DFT results

At the r2SCAN on HSE06 geometries level, the Ca_Ga-P_N associate in GaN (charge 0, spin 1/2, about C3v symmetry, nucleus: Ca with 4 N at 2.18 to 2.58 Å and 1 P at 2.61 Å, part of the defect, 2.61 Å from the atom with the most spin) shows an eQV_zz/h for ⁴³Ca of -6.87 MHz and a spin-up minus spin-down electron count in the atom's Voronoi cell of 0.082 electrons. At the r2SCAN on HSE06 geometries level, Ca on Al's site next to Ca on Al's site in α-Al2O3 [R-3c] (charge -1, spin 1/2, about C1 symmetry, nucleus: Ca with 6 O at 2.05 to 2.40 Å, part of the defect, 2.22 Å from the atom with the most spin) shows an eQV_zz/h for ⁴³Ca of -5.43 MHz and a spin-up minus spin-down electron count in the atom's Voronoi cell of -0.004 electrons. According to DD-PBE0 on HSE06 geometries, the C_O-Ca_Hf associate in monoclinic HfO2 [#14] (charge 0, spin 1, on the O site with 3 Hf at a mean 2.08 Å, about C1 symmetry, nucleus: Ca with 6 O at 2.16 to 2.36 Å and 1 C at 2.42 Å, part of the defect, 2.42 Å from the atom with the most spin) has an eQV_zz/h for ⁴³Ca of -2.82 MHz and a spin-up minus spin-down electron count in the atom's Voronoi cell of 0.040 electrons. According to r2SCAN on HSE06 geometries, the point defect Ca_Zr in m-ZrO2 (charge -1, spin 1/2, about C1 symmetry, nucleus: Ca with 7 O at 2.21 to 2.42 Å, part of the defect, 2.28 Å from the atom with the most spin) (remark: this charge is never the stable one) has an eQV_zz/h for ⁴³Ca of -1.48 MHz and a spin-up minus spin-down electron count in the atom's Voronoi cell of -0.004 electrons. According to DFT-HSE06, the B_Al-Ca_Al associate in AlN (charge 0, spin 1/2, about Cs symmetry, nucleus: Ca with 4 N at 2.19 to 2.26 Å, part of the defect, 3.0 Å from the atom with the most spin) has an eQV_zz/h for ⁴³Ca of -1.81 MHz, a η of 0.12 and a spin-up minus spin-down electron count in the atom's Voronoi cell of 0.001 electrons. According to DD-PBE0 on HSE06 geometries, the Ca_Ga-H_i associate in monoclinic Ga2O3 (charge +1, spin 1/2, on the Ga site with 6 O at a mean 2.00 Å, about C1 symmetry, nucleus: Ca with 6 O at 2.14 to 2.31 Å, part of the defect, 2.31 Å from the atom with the most spin) has an eQV_zz/h for ⁴³Ca of 4.26 MHz and a spin-up minus spin-down electron count in the atom's Voronoi cell of -0.001 electrons.